{"formula": "P42/mnm SnO₂ with [I_O] = 1.1×10²¹ cm⁻³ (2.08% of O sites)", "case": "periodic array of neutral dopants, at the undoped r2SCAN lattice, site symmetry m", "xc": "r2SCAN meta-GGA", "remark": "not checked against measurements; another form is close in energy, and other methods may prefer it", "Δc/c upon cell relaxation [%]": 0.840, "strain ⊥ c expected on cell optimisation [%]": 1.289, "doping-induced linear strain coefficient β (ε = βN) [Å³]": 9.91, "calculated strain-only band gap change ΔEg on doping [eV]": -0.384}
{"formula": "germanium-doped R3m InGaZnO₄ with a dopant concentration of 3.1×10²¹ cm⁻³ (25% of the zinc sites)", "case": "Ga and Zn in separate layers, periodic neutral dopants, undoped r2SCAN lattice, site symmetry m", "xc": "r2SCAN meta-GGA", "remark": "not checked against measurements; the host is distorted throughout the cell", "Δc/c upon cell relaxation [%]": 0.210, "strain ⊥ c expected on cell optimisation [%]": 0.301, "doping-induced linear strain coefficient β (ε = βN) [Å³]": 0.88, "calculated strain-only band gap change ΔEg on doping [eV]": -0.030}